Calculated properties

r2SCAN meta-GGA gives an O atom (bonded to 2 In and 1 Ga; 2.79 Å from the defect) at an O vacancy holding one H (charge -1; as H on metal; the missing O was bonded to 2 Ga and 1 Zn; nearest metals Zn at 1.5 Å, Ga at 1.7 Å, Ga at 2.1 Å, In at 3.3 Å and In at 3.8 Å) in amorphous InGaZnO4 of low density (5.24 g/cm³) (remark: not checked against measurements; a learned potential made the glass; metals trap two of the electrons, and in HSE06 such forms are almost never as stable as charge +1; without the cell's charged background, about 0.2 eV higher per unit of positive charge; with the core hole its sign may differ) an O 1s binding energy shift in the initial-state approximation, relative to the O mean in the pristine film of -0.40 eV and a change in the atom's initial-state O 1s binding energy on introducing the defect of -0.43 eV.